Computed values

tetragonal MoIrCo2 (space group P4/mmm) (at the lattice parameters of TaIrCo2) was studied in GGA-PBEsol, where its theoretical electronic band gap equals 0.0 eV.

Within PBE0@PBE, cubic HfPtSi (space group F-43m) ((111)-plane biaxial strain: +0.75%) is found to have a theoretical electronic band gap of 2.1 eV.

hexagonal Na3P (space group P63/mmc) (+2% biaxial strain in the (0001) plane) was studied in GW (G0W0@PBE), where its theoretical electronic band gap equals 0.9 eV.

Within r²SCAN, tetragonal Pt2Si is found to have a theoretical electronic band gap of 0.0 eV.

tetragonal B2NAs (space group P-4m2) (-3% strain applied along the [110] axis) was studied in GGA-PBEsol, where its theoretical electronic band gap equals 0.0 eV.

trigonal VAlNAs (space group P3m1) was studied in HSE, where its theoretical electronic band gap equals 0.0 eV.

trigonal GaBP2 (space group P3m1) was studied in GGA-PBEsol, where its theoretical electronic band gap equals 0.2 eV.

tetragonal ordered In0.5Al0.5P (space group P-4m2) was studied in GW (G0W0@PBEsol), where its theoretical electronic band gap equals 2.0 eV. Measurements on In0.5Al0.5P (alloy, F-43m) find a smallest direct gap of 2.61 eV (film, 6e+17 carriers per cm³, p-type cladding layer in laser structure, photoreflectance).